optB86b-vdW on r2SCAN geometries predicts that Ir replacing Sc (Ir_Sc) in ScAl (#221) (chemical-potential range limited by precipitation of the pure elements or by vacancies forming spontaneously, without other compounds as competing phases) (remark: not checked against measurements; may not be converged with the cell's size) has an Ir impurity formation energy in the Sc-rich limit, referenced to bulk Ir of -0.07 eV and an Ir impurity formation energy in the Al-rich limit, referenced to bulk Ir of -1.02 eV. PBEsol on r2SCAN geometries gives interstitial Y in amorphous LaAlO3 (net charge +3, Fermi energy at midgap, cell average over ground-state sites) (remark: not checked against measurements; a learned potential made the glass) an incorporation energy with respect to bulk Y of -4.11 eV and a solution energy with a gas-phase Y atom as reference of -8.72 eV. PBEsol on rescaled r2SCAN geometries gives the B interstitial (B_i) in AuAl2 (#225) (ground-state site, B source: B2H6, by-product: H2) (remark: not checked against measurements; the lowest interstitial has a host atom off its site, which may take a high barrier to reach) a dissolution energy neglecting zero-point vibrations of 2.69 eV and an impurity solution energy after r2SCAN zero-point correction of 2.32 eV. DFT (r2SCAN) gives Ir replacing C (Ir_C) in Ta2AlC (#194) (remark: not checked against measurements) a heat of solution of iridium (references: bulk Ir, diamond-phase carbon) of 6.98 eV. DD-PBE0 on r2SCAN geometries predicts that an extra Ni atom in amorphous Ta3N5 (charge +2, Fermi level at mid-gap, mean over cells' lowest sites) (remark: not checked against measurements; a learned potential made the glass) has a solution energy with a gas-phase Ni atom as reference of -4.82 eV. DFT (r2SCAN) gives Mo replacing Ta (Mo_Ta) in TaB2 (#191) (remark: not checked against measurements; the ideal crystal is unstable in this method) a solution energy of Mo relative to bulk Mo and bulk Ta of 1.19 eV. PBEsol on rescaled r2SCAN geometries predicts that the C interstitial (C_i) in Os (#194) (C in its ground-state site, adjacent to 6 Os, carbon reference state: diamond) (remark: the same calculation in r2SCAN missed its lab check on heats of solution) has a dissolution energy neglecting zero-point vibrations of 3.07 eV. RPBE on r2SCAN geometries gives Mg on V's site in V2AlC (P63/mmc) (remark: not checked against measurements) a solution energy of Mg relative to bulk Mg and bulk V of 2.08 eV. optB86b-vdW on r2SCAN geometries predicts that the Ge interstitial (Ge_i) in NbSi2 (#180) (remark: not checked against measurements; it pushes an atom of Si off its site) has an E_sol(Ge) vs. bulk Ge of 3.54 eV. optB86b-vdW on r2SCAN geometries predicts that Os replacing N (Os_N) in TaN (#189) (remark: not checked against measurements; may not be converged with the cell's size) has an Os impurity formation energy, referenced to bulk Os and N2 of 8.74 eV. PBEsol on r2SCAN geometries gives interstitial Ti in IrO2 (P42/mnm) (remark: not checked against measurements) an E_sol(Ti) vs. bulk Ti of -1.51 eV. DD-PBE0 on r2SCAN geometries predicts that a single Ag atom inserted into an amorphous SiCN:H network with 39 at.% H (net charge +1, Fermi energy at midgap, cell average over ground-state sites) (remark: not checked against measurements; the glass is a bond-switching model; the glass settled further in some cells) has a solution energy with a gas-phase Ag atom as reference of -0.47 eV. RPBE on r2SCAN geometries predicts that K replacing Al (K_Al) in OsAl (#221) (chemical-potential range limited by precipitation of the pure elements or by vacancies forming spontaneously, without other compounds as competing phases) (remark: not checked against measurements) has a K impurity formation energy in the Os-rich limit, referenced to bulk K of 7.85 eV and a K impurity formation energy in the Al-rich limit, referenced to bulk K of 8.57 eV. DFT (r2SCAN) gives substitutional Sn in rhenium (P6₃/mmc) (remark: not checked against measurements) an E_sol(Sn) vs. bulk Sn of 1.22 eV. DFT (r2SCAN) predicts that Li replacing Ru (Li_Ru) in RuSi (#221) (chemical-potential range limited by precipitation of the pure elements or by vacancies forming spontaneously, without other compounds as competing phases) (remark: not checked against measurements) has a Li impurity formation energy in the Ru-rich limit, referenced to bulk Li of 0.76 eV and a Li impurity formation energy in the Si-rich limit, referenced to bulk Li of 0.49 eV. PBEsol on r2SCAN geometries predicts that Ge replacing vanadium (Ge_V) in VN (#187) (chemical-potential range limited by precipitation of the pure elements or by vacancies forming spontaneously, without other compounds as competing phases) (remark: not checked against measurements) has a Ge impurity formation energy in the V-rich limit, referenced to bulk Ge of 5.43 eV and a Ge impurity formation energy in the N-rich limit, referenced to bulk Ge of 2.67 eV.